We ran GGA-PBEsol on Li6CS in P-6m2, No. 187 and found that its average volume per atom is 12 A^3/atom.